First-principles data

At the PBEsol on HSE06 geometries level, S on O's site next to Sn on Si's site in alpha-quartz SiO2 (space group P3221) (charge -1, spin 1/2, about C1 symmetry, nucleus: O with 2 Si at 1.60 to 1.62 Å, 4.34 Å from the atom with the most spin) shows an isotropic hyperfine parameter a for ¹⁷O of -7.09 MHz, an anisotropic part b of the ¹⁷O hyperfine interaction (A∥ = a_iso + 2b) of -1.51 MHz, a ¹⁷O quadrupole coupling constant of -4.27 MHz and a net spin within the atom's Voronoi cell of 0.010 electrons. At the HSE06 + a hydrogenic model with r2SCAN's band mass level, I substituting for Se in rock-salt lead selenide (remark: spin-orbit coupling matters here, and is left out; this method missed its lab check) shows a (+/0) donor level above the valence band of 0.72 eV and a (+/0) donor level below the conduction band of 0.00 eV. At the ωB97X-D3(BJ) level, the gas-phase protolysis Sc(Me-amd)3 + HCl → Sc(Me-amd)2Cl + HMe-amd (HMe-amd: N,N'-dimethylacetamidine, Me-amd: N,N'-dimethylacetamidinate) shows a ΔS_rxn at 298 K and 1 bar of 55.2 J/(mol K) and a change in zero-point energy on reaction of 14.7 kJ mol⁻¹. According to ωB97M-V/SMD//B3LYP-D4, the aqueous cleavage of the Si-O bond of Si(OH)2F-OH by H3PO4 with H3O⁺ (3 further explicit waters, etchant at 1 mol/L, its parts already together, associative path) (remark: this method missed its lab check) has a ΔG‡ at 25 °C (maximum rise in G from the reactants or any prior minimum) of 48.0 kJ mol⁻¹ and a log10(k_Eyring/s⁻¹) per bond at 25 °C with 1 mol/L pre-associated etchant of 4.4. At the r2SCAN ΔSCF on HSE06 geometries level, an O atom (bonded to 1 Ga at 1.98 Å and 3 Hf at 2.19 to 2.35 Å; 2.2 Å from the defect's centre; 1.4 Å into the amorphous HfO2 from the interface) at an O vacancy (charge +2; 2.0 Å into the amorphous HfO2 from the interface) in a stack of amorphous HfO2 on amorphous InGa3Zn2O8 (remark: atoms' shifts narrowly missed their lab check; one small model of the interface) shows an O 1s CLS vs. mean BE inside defect-free a-HfO2 of 1.18 eV. At the r²SCAN level, an O atom (bonded to 4 In; 2.93 Å from the defect) at interstitial H (charge -1; as a hydroxyl; nearest metals Zn at 2.5 Å, In at 2.6 Å, In at 2.9 Å, In at 2.9 Å and In at 3.0 Å) in a-In-Zn-O (cation ratio In:Zn = 5:1) (remark: not checked against measurements; a learned potential made the glass; it may ionize in a larger cell; metals trap two of the electrons, and in HSE06 such forms are almost never as stable as charge +1; without the cell's charged background, about 0.2 eV higher per unit of positive charge; with the core hole its sign may differ) shows an initial-state O 1s core-level binding energy shift relative to the O average in the defect-free film of 0.44 eV and a defect-induced initial-state shift in the O 1s binding energy of the same atom of -0.05 eV. At the r2SCAN on r2SCAN+rVV10 geometries level, a P atom (in Cl2P; bonded to 2 Cl, and to O of the surface) of reacted PCl3 (split into Cl2P (on Hf and O) and Cl (on Hf)) on hydroxylated monoclinic HfO2(-111), with 2.3 terminal OH and 2.3 bridging OH per nm² (coverage 0.76 per nm²) (remark: other products may be lower) shows a Bader atomic charge q(P) in the electronic ground state of 1.81 e, a net Bader charge of the core-ionized phosphorus atom, core-hole charge included of 1.57 e and a number of electrons gained by the adsorbate on core-hole formation from Bader analysis, which overestimates the charge transfer of 0.46. At the RPBE//rev-vdW-DF2 level, the reaction TaH3Cp2(g) + Si2H6(g) → TaSi2(s) + 2 CpH(g) + 7/2 H2(g) (remark: this method missed its lab check, putting depositions too far uphill) shows a reaction energy (electronic) of -0.79 eV, a thermodynamic driving force as ΔG of reaction at 200 °C, each gas at 1 bar of -2.88 eV, a thermodynamic driving force as ΔG of reaction at 300 °C, each gas at 1 bar of -3.31 eV and a thermodynamic driving force as ΔG of reaction at 400 °C, each gas at 1 bar of -3.73 eV. According to HSE06 + transition-state theory with r2SCAN prefactors, a single Cl-for-O substitution in an amorphous oxide with cation composition In:Ga:Zn = 2:3:1 (mean over sites) (remark: a learned potential made the glass; not checked against measurements; a lower hop is often missed; one hop doesn't show how mobile it is) has a log10 Γ for the lowest-barrier hop of Cl to another site, Γ in s⁻¹, q = +1, 100 °C of -3.7, a log10 Γ for the lowest-barrier hop of Cl to another site, Γ in s⁻¹, q = +1, 250 °C of 1.2 and a log10 Γ for the lowest-barrier hop of Cl to another site, Γ in s⁻¹, q = +1, 400 °C of 3.9. At the LAK on r2SCAN geometries level, an O atom (bonded to 1 Ga and 2 Zn; 2.83 Å from the defect) at an O vacancy (charge +2; the missing O was bonded to 2 Ga and 1 Zn; nearest metals Zn at 1.9 Å, Ga at 1.9 Å, Ga at 3.0 Å, Zn at 3.3 Å and Ga at 3.5 Å) in amorphous Ga-Zn oxide (Ga:Zn = 2:1) (remark: such values missed their lab check; a learned potential made the glass) shows a ¹⁷O C_Q of 5.16 MHz. According to harmonic transition-state theory on r2SCAN+rVV10//rev-vdW-DF2, Si3H8* → SiH3SiHSiH3* + H* over Si-terminated Mo3Si(110) in the presence of 3.0 CO per nm² (1.35 nm² cell) (remark: the same calculation in rev-vdW-DF2 missed its lab check on clean surfaces' barriers) has a decadic logarithm of the reactive sticking coefficient at 300 °C in the absence of blocking by the layer of 0.0. According to r2SCAN on HSE06 geometries, Ge on Zr's site next to Sc on Zr's site in monoclinic ZrO2 (space group P21/c) (charge 0, spin 1/2, about C1 symmetry, nucleus: Zr with 7 O at 2.04 to 2.32 Å, 3.68 Å from the atom with the most spin) (remark: a lower, rearranged state exists) has a ⁹¹Zr nuclear quadrupole coupling constant (NQCC) of -29.8 MHz and a net spin within the atom's Voronoi cell of -0.001 electrons. At the B3LYP-D4/C-PCM level, the aqueous cleavage of the Si-N bond of Si(OPO(OH)2)(OH)2-NHSiH3 (a cluster model of nitride in phosphoric acid) by H2PO4⁻ (3 further explicit waters, etchant at 1 mol/L, associative path) (remark: this method missed its lab check; ωB97M-V's Si-N barriers are far below those from measured etch rates) shows a G(top) − G(bottom) at 25 °C for the two points that set the ωB97M-V barrier of 38.4 kJ mol⁻¹. At the r²SCAN level, an O atom (bonded to 1 In and 3 Zn; 3.40 Å from the defect) at an O vacancy (charge 0; the missing O was bonded to 4 Zn; nearest metals Zn at 1.6 Å, Zn at 1.8 Å, Zn at 1.9 Å, Zn at 2.6 Å and Ga at 3.5 Å) in amorphous phase of In-Ga-Zn-O with 1:3:6 cation stoichiometry (remark: such values missed their lab check; a learned potential made the glass) shows a ¹⁷O C_Q of 1.71 MHz and an asymmetry parameter η of the electric field gradient tensor of 0.39. At the LAK on r2SCAN geometries level, an O atom (bonded to 1 Ga and 2 Zn; 3.18 Å from the defect) at an O vacancy holding one H (charge +1; as H on metal; the missing O was bonded to 4 Zn; nearest metals Zn at 1.9 Å, Zn at 2.0 Å, Zn at 2.0 Å, Zn at 2.4 Å and Zn at 3.1 Å) in a-Ga-Zn-O (cation ratio Ga:Zn = 1:5) (remark: such values missed their lab check; a learned potential made the glass) shows a ¹⁷O C_Q of 4.22 MHz. According to LAK on r2SCAN geometries, an O atom (bonded to 4 In; 2.66 Å from the defect) at an O vacancy holding two H (charge 0; as two H on metals; the missing O was bonded to 4 In; nearest metals In at 2.1 Å, In at 2.2 Å, In at 2.4 Å, In at 2.6 Å and In at 3.8 Å) in amorphous phase of In-Ga-Zn-O with 3:1:1 cation stoichiometry (remark: such values missed their lab check; a learned potential made the glass; the structure isn't a minimum in HSE06) has a ¹⁷O C_Q of 3.41 MHz. At the HSE level, an N dangling bond backed by three Ga, with the N replaced by S, near the SiO2/polar GaN interfaces (1.1 Å into the GaN from interface 2, the N face, (000-1), of GaN against SiO2) (remark: one site in one model; the defect moves or rebonds away from this site; this method missed its lab check) shows an ε(+2/0) − E_VBM, GaN of 1.00 eV. According to GGA-PBEsol, ordered Al-for-Cu substitution (1 per 16 Cu sites) in copper (space group Fm-3m) (neutral Cu15Al cell of symmetry Im-3m, in tension along [110], other stresses relaxed) has a true tensile stress at 1% strain of 1.42 GPa, a true tensile stress at 2.5% strain of 3.11 GPa, a true tensile stress at 5% strain of 4.82 GPa, a true tensile stress at 6.2% strain of 5.18 GPa, a true tensile stress at 6.9% strain of 5.18 GPa and a true tensile stress at 7.5% strain of 5.23 GPa. According to r2SCAN ΔSCF on r2SCAN+rVV10 geometries, an N atom (bonded to 2 C and Ta) of intact adsorbed Ta(NtBu)(NEt2)3 on pristine (001) facet of C54-type TiSi2 (coverage 0.64 per nm²) (remark: not checked against measurements; the thin slab distorts; the surface is metastable, as it has a lower form; partly dissociated, with a bond stretched by over 18%; at best metastable, as a reacted form is lower; a bond of the surface opens; a charge-transfer final state, so the main line may lie higher) has a core-level N 1s binding-energy shift (relative to N bonded to 2 C and Ta in gaseous Ta(NtBu)(NEt2)3, after adding the adsorbate-free surface's work function) of -1.08 eV and a final-state (screening) part of the N 1s shift (relative to N bonded to 2 C and Ta in gaseous Ta(NtBu)(NEt2)3, after adding the adsorbate-free surface's work function) of -1.96 eV. According to r²SCAN, an Ga3≡As• dangling bond near the HfO2/GaAs(110) interface (1.3 Å into the GaAs from interface 1, the upper (110) face of GaAs against HfO2, total charge 0, reaction: As• + H2O → As-OH + H) (remark: one path at one site in one model; the released atom ends up bonded, not free; only H's modes are counted, with one too many at the saddle; not checked against measurements) has a zero-point vibrational energy (ZPVE) correction to the forward barrier height, with H of -0.102 eV, a zero-point correction to the forward migration or reaction barrier for ²H of -0.072 eV, a zero-point energy correction to the reverse barrier for hydrogen of 0.004 eV, a ΔZPE of the reverse barrier with deuterium of 0.003 eV, a zero-point energy correction to the reaction energy, with hydrogen of -0.106 eV and a reaction-energy shift from zero-point motion for ²H of -0.075 eV. According to ωB97M-V/SMD//B3LYP-D4, the Ge-Ge bond of the germanium cluster model Ge(OH)3-GeH3 undergoing oxidation by H2O2 plus HF in aqueous solution (3 further explicit waters, etchant at 1 mol/L, its parts already together, an alternative to the lowest path found, multistep oxidation) (remark: this method missed its lab check; rough, as a constrained structure stands in for a saddle; ωB97M-V's barriers for Ge and SiGe are far above those from measured etch rates) has a ΔG‡ at 25 °C (maximum rise in G from the reactants or any prior minimum) of 130.9 kJ mol⁻¹. At the r2SCAN+rVV10 level, a free-standing (100) film of 6 cation layers cut from cubic (fluorite, Fm-3m) CeO2 (with 1 HF taken up on each face per 29 Å² cell) (remark: not checked against measurements; sensitive to the arrangement of H; the k-mesh can miss a band edge) shows an electron affinity from the bulk CBM, averaged over both surfaces of 5.44 eV. At the HSE level, C on Al's site next to Mg on Al's site in α-Al2O3 (space group R-3c) (in its lowest form at each charge) (remark: the supercell may bias an open shell's anisotropy; not checked against measurements) shows a lowest of the three principal elastic dipole components, charge -1, Fermi level pinned to the VBM (positive = lattice dilation) of 3.1 eV, an elastic dipole P_mid (intermediate eigenvalue, positive for outward expansion of the crystal), charge -1, EF = VBM of 5.7 eV and a largest principal value of the elastic dipole tensor in charge state -1 with the Fermi level at the VBM (positive for lattice expansion) of 9.6 eV. According to binary-encounter-Bethe (BEB) theory on G0W0 levels//ωB97X-D3(BJ), gaseous ZrCpCl (name: chloro(cyclopentadienyl)zirconium) (remark: not checked against measurements) has a σ_ion (total, electron impact, 50 eV) of 20.7 Å², a σ_ion (total, electron impact, 70 eV) of 21.3 Å², a σ_ion (total, electron impact, 100 eV) of 20.3 Å², a σ_ion (total, electron impact, 200 eV) of 15.7 Å², a σ_ion (total, electron impact, 500 eV) of 9.01 Å² and a σ_ion (total, electron impact, 1000 eV) of 5.42 Å².